DFT results

According to ωB97M(2)//PBE0-D3(BJ), the gas-phase reaction Ni(tmeda)Cl2 → NiCl2 + tmeda (tmeda: tetramethylethylenediamine) (remark: not checked against measurements) has a 298 K enthalpy of reaction of 241.2 kJ mol⁻¹.
At the RPBE//PBE0-D3(BJ) level, the gas-phase reaction CH3CHCHN(CH3)CH3 → HN(CH3)2 + CH3CCH (remark: not checked against measurements) shows a 298 K enthalpy of reaction of 121.7 kJ mol⁻¹.
At the CCSD(T)//ωB97X-D3(BJ) level, the gas-phase reaction SnCl<sub>4</sub> + HI → SnCl<sub>3</sub>I + HCl shows a H(products) − H(reactants) at 298 K of -24.5 kJ mol⁻¹.
At the ωB97M(2)//PBE0-D3(BJ) level, the gas-phase reaction Al(iPr-amd)Cl2 → AlHCl2 + CH3CH(CH3)NC(CH3)NC(CH3)CH3 (iPr-amd: N,N'-diisopropylacetamidinate) (remark: not checked against measurements) shows a 298 K enthalpy of reaction of 311.4 kJ mol⁻¹.
According to CCSD(T)//PBE0-D3(BJ), the gas-phase reaction Zn(OMe)2 + NH3 → Zn(NH2)(OMe) + MeOH (remark: not checked against measurements) has a molar enthalpy of reaction, Δ_rH_m, at 298 K of 10.3 kJ mol⁻¹.
According to r2SCAN-D4//PBE0-D3(BJ), the gas-phase reaction (CH3)3CNH2 → CH3C(CH3)CH3 + NH2 (remark: not checked against measurements) has a 298 K enthalpy of reaction of 316.9 kJ mol⁻¹.
At the PBE0-D3(BJ)//ωB97X-D3(BJ) level, the gas-phase reaction Mo(N(CH3)2)4 + cyclo[CH2SiH2CH2SiH2] → Mo(CH2SiH2CH2SiH2N(CH3)2)(N(CH3)2)3 (second reactant: a molecular model of a carbosilane ring of two Si; surface modeled: a low-k organosilicate) (remark: not checked against measurements) shows a H(products) − H(reactants) at 298 K of -61.8 kJ mol⁻¹.
According to r2SCAN-D4//PBE0-D3(BJ), the gas-phase reaction Mn(iPr-amd)2 + H2O → Mn(OH)(iPr-amd) + HiPr-amd (iPr-amd: N,N'-diisopropylacetamidinato) (remark: not checked against measurements) has a molar enthalpy of reaction, Δ_rH_m, at 298 K of 48.2 kJ mol⁻¹.
According to PBE0-D3(BJ), the gas-phase reaction Ta(iBu)Cl4 → TaHCl4 + Me2C=CH2 (remark: not checked against measurements) has a molar enthalpy of reaction, Δ_rH_m, at 298 K of 110.6 kJ mol⁻¹ and an entropy of reaction at 298 K and 1 bar of 170 J/(mol K).
According to PBE0-D3(BJ)//ωB97X-D3(BJ), the gas-phase abstraction Ni(EtCp)2 + H → Ni(cyclo[C(CH2CH2)CHCHCHCH])(EtCp) + H2 (remark: the same calculation in ωB97M-V missed its lab check on transition metals' reaction enthalpies) has a H(products) − H(reactants) at 298 K of -9.1 kJ mol⁻¹.
According to r2SCAN+rVV10//PBE0-D3(BJ), the gas-phase reaction NbH3Cp2 → NbH2(cyclo[CCHCHCHCH])Cp + H2 (remark: not checked against measurements) has a 298 K enthalpy of reaction of 251.6 kJ mol⁻¹.
According to ωB97M-V//ωB97X-D3(BJ), the gas-phase reaction SnCl<sub>4</sub> + N<sub>2</sub>H<sub>4</sub> → Sn(NH<sub>2</sub>NH)Cl<sub>3</sub> + HCl has a H(products) − H(reactants) at 298 K of 63.2 kJ mol⁻¹, a ΔG of reaction at 100 °C and 1 bar of 61.1 kJ mol⁻¹, a ΔG of reaction at 200 °C and 1 bar of 60.6 kJ mol⁻¹, a ΔG of reaction at 300 °C and 1 bar of 59.9 kJ mol⁻¹ and a ΔG of reaction at 400 °C and 1 bar of 59.1 kJ mol⁻¹.
According to PW6B95-D3(BJ)//ωB97X-D3(BJ), the gas-phase oxidative addition Rh(hfac)(CO) + SiH4 → RhH(SiH3)(hfac)(CO) (hfac: hexafluoroacetylacetonate) (remark: the same calculation in ωB97M-V missed its lab check on transition metals' reaction enthalpies) has a H(products) − H(reactants) at 298 K of -155.4 kJ mol⁻¹.
According to r2SCAN-D4//PBE0-D3(BJ), the gas-phase reaction TiBr4 + SiH4 → TiHBr3 + SiH3Br (remark: not checked against measurements) has a molar enthalpy of reaction, Δ_rH_m, at 298 K of 107.6 kJ mol⁻¹.
According to CCSD(T)//ωB97X-D3(BJ), the homogeneous gas reaction in which NbI<sub>5</sub> and Al(CH<sub>3</sub>)<sub>3</sub> swap ligands to yield Nb(CH<sub>3</sub>)I<sub>4</sub> and Al(CH<sub>3</sub>)<sub>2</sub>I (remark: not checked against measurements) has a H(products) − H(reactants) at 298 K of -32.2 kJ mol⁻¹.
According to PW6B95-D3(BJ)//ωB97X-D3(BJ), the gas-phase protolysis SiH2Cl2 + HN(CH3)2 → SiHCl2N(CH3)2 + H2 has a H(products) − H(reactants) at 298 K of -66.8 kJ mol⁻¹.
At the r2SCAN-D4//ωB97X-D3(BJ) level, the gas-phase abstraction pathway from SiH<sub>2</sub>I<sub>2</sub> + H to SiH<sub>2</sub>I + HI shows a H(products) − H(reactants) at 298 K of -3.3 kJ mol⁻¹.
According to PBE0-D3(BJ), the gas-phase reaction ZnH(vinyl) → ZnH2 + C2H2 (remark: not checked against measurements) has a molar enthalpy of reaction, Δ_rH_m, at 298 K of 181.7 kJ mol⁻¹ and an entropy of reaction at 298 K and 1 bar of 115 J/(mol K).
At the ωB97M-V//PBE0-D3(BJ) level, the gas-phase reaction Ga(OiPr) → Ga(OH) + propene (remark: not checked against measurements) shows a molar enthalpy of reaction, Δ_rH_m, at 298 K of 55.6 kJ mol⁻¹, a Gibbs free energy of reaction at 298 K and 1 bar of 8 kJ mol⁻¹, a Gibbs free energy of reaction at 500 K and 1 bar of -26 kJ mol⁻¹ and a Gibbs free energy of reaction at 700 K and 1 bar of -61 kJ mol⁻¹.
At the ωB97M(2)//PBE0-D3(BJ) level, the gas-phase reaction AlH2(N(CH3)2) → AlH2 + N(CH3)2 (remark: not checked against measurements) shows a 298 K enthalpy of reaction of 406.6 kJ mol⁻¹.
At the ωB97M-V//ωB97X-D3(BJ) level, the gas-phase abstraction Ir(EtCp)(chd) + H → Ir(cyclo[C(CH2CH2)CHCHCHCH])(chd) + H2 (chd: 1,3-cyclohexadiene) (remark: this method missed its lab check on transition metals' reaction enthalpies) shows a H(products) − H(reactants) at 298 K of -8.3 kJ mol⁻¹, a ΔG of reaction at 100 °C and 1 bar of -17.3 kJ mol⁻¹, a ΔG of reaction at 200 °C and 1 bar of -20.2 kJ mol⁻¹, a ΔG of reaction at 300 °C and 1 bar of -23.3 kJ mol⁻¹ and a ΔG of reaction at 400 °C and 1 bar of -26.4 kJ mol⁻¹.
At the optB88-vdW//PBE0-D3(BJ) level, the gas-phase reaction Ni(CH2CHCH2)2 → NiH(CH2CHCH2) + CH2CCH2 (remark: not checked against measurements) shows a 298 K enthalpy of reaction of 290.6 kJ mol⁻¹.
According to PBE0-D3(BJ)//ωB97X-D3(BJ), the homogeneous gas reaction in which Ru(CO)<sub>3</sub> oxidatively adds NH<sub>3</sub> to afford RuH(NH<sub>2</sub>)(CO)<sub>3</sub> (remark: the same calculation in ωB97M-V missed its lab check on transition metals' reaction enthalpies) has a H(products) − H(reactants) at 298 K of -115.9 kJ mol⁻¹.
According to ωB97M-V//ωB97X-D3(BJ), the gas-phase silylation TiCpCl3 + SiH4 → Ti(SiH3)CpCl2 + HCl (remark: not checked against measurements) has a H(products) − H(reactants) at 298 K of 126.9 kJ mol⁻¹, a ΔG of reaction at 100 °C and 1 bar of 130.8 kJ mol⁻¹, a ΔG of reaction at 200 °C and 1 bar of 132.0 kJ mol⁻¹, a ΔG of reaction at 300 °C and 1 bar of 133.0 kJ mol⁻¹ and a ΔG of reaction at 400 °C and 1 bar of 134.0 kJ mol⁻¹.
At the RPBE//PBE0-D3(BJ) level, the gas-phase reaction cyclo[C(CH(CH3)2)CH2CH2C(CH3)CHCH] → cyclo[C(C(CH2)(CH3))CH2CH2C(CH3)CHCH] + H2 (remark: not checked against measurements) shows a 298 K enthalpy of reaction of 79.5 kJ mol⁻¹.
According to PBE0-D3(BJ)//ωB97X-D3(BJ), the gas-phase protolysis Cu(acac)2 + HCl → Cu(acac)Cl + Hacac (Hacac: acetylacetone (enol), acac: acetylacetonate) (remark: the same calculation in ωB97M-V missed its lab check on transition metals' reaction enthalpies) has a H(products) − H(reactants) at 298 K of 8.6 kJ mol⁻¹.
According to CCSD(T)//PBE0-D3(BJ), the gas-phase reaction Rh(cod)Cp → Rh(cyclo[CH2CH2CHCHCH2CHCHCH])Cp + H (cod: 1,5-cyclooctadiene) (remark: not checked against measurements) has a 298 K enthalpy of reaction of 374.4 kJ mol⁻¹.
At the ωB97M(2)//PBE0-D3(BJ) level, the gas-phase reaction SiBr2I2 → SiBrI2 + Br (remark: not checked against measurements) shows a 298 K enthalpy of reaction of 357.1 kJ mol⁻¹.
At the PW6B95-D3(BJ)//ωB97X-D3(BJ) level, the gas-phase reaction Hf(CH3O)(MeCp)2(CH3) + cyclo[OSiH2OSiH2] → Hf(OSiH2OSiH2OCH3)(MeCp)2(CH3) (second reactant: a molecular model of a siloxane ring of two Si; surface modeled: silica) (remark: not checked against measurements) shows a H(products) − H(reactants) at 298 K of -161.9 kJ mol⁻¹.
According to CCSD(T)//PBE0-D3(BJ), the gas-phase reaction MoEt6 → MoHEt5 + C2H4 (remark: not checked against measurements) has a molar enthalpy of reaction, Δ_rH_m, at 298 K of 57.2 kJ mol⁻¹.
At the r2SCAN-D4//ωB97X-D3(BJ) level, the gas-phase reaction Al(CH3CH(CH3)O)(CH3)2 + cyclo[OSiH2OSiH2OSiH2OSiH2] → Al(OSiH2OSiH2OSiH2OSiH2CH3)(CH3CH(CH3)O)(CH3) (second reactant: a molecular model of a siloxane ring of four Si; surface modeled: silica) (remark: not checked against measurements; the new group bends back onto the metal, which a surface may not allow) shows a H(products) − H(reactants) at 298 K of -140.0 kJ mol⁻¹.
At the r2SCAN-D4//ωB97X-D3(BJ) level, the gas-phase reaction HfCp2Cl2 + Si(OH)(NH2)3 → Hf(OSi(NH2)3)CpCl2 + CpH (second reactant: a molecular model of a silanol on nitride; surface modeled: silicon nitride) (remark: not checked against measurements) shows a H(products) − H(reactants) at 298 K of -27.9 kJ mol⁻¹.